crystal, space group, theory, formation energy [eV/atom]
ordered Cs0.5Rb1.5TlCl5, Pmm2, PET-MAD-S 1.6 (machine-learned potential), -1.61
Mo2IrPt5, Amm2, OFR2, -0.24